Calculated properties

TiCo (Pm-3m), (001) plane strained biaxially by +1.5%, remaining dimensions unchanged by GGA-PBEsol (remark: without LO-TO splitting) → highest zone-center phonon 222 cm⁻¹
TiSiC2 (P63mc) by PET-OMat-S (machine-learned potential) (remark: without LO-TO splitting) → highest zone-center phonon 765 cm⁻¹
ordered SnS0.25Se0.5Te0.25 (Pmm2) by WC (remark: without LO-TO splitting) → highest zone-center phonon 176 cm⁻¹
Mg2TiSiO6 (Cm) by SevenNet-l3i5 (machine-learned potential) (remark: without LO-TO splitting) → highest zone-center phonon 953 cm⁻¹
PtCu3Al8 (C222) by PET-OMat-S (machine-learned potential) (remark: without LO-TO splitting) → highest zone-center phonon 310 cm⁻¹
Co3PtNiSi5 (P4mm) by PET-OMat-S (machine-learned potential) (remark: without LO-TO splitting) → highest zone-center phonon 353 cm⁻¹
ScNbN2Br2 (P-6m2) by MACE-MPA-0 (machine-learned potential) (remark: without LO-TO splitting) → highest zone-center phonon 945 cm⁻¹
SnC2O6 (C2) by SevenNet-0 (machine-learned potential) (remark: without LO-TO splitting) → highest zone-center phonon 1092 cm⁻¹